Calculated properties

MACE-MPA-0 (machine-learned potential) gives LuBa2Cu3O7 [Pmmm] a volume per atom of 14 Å3/atom.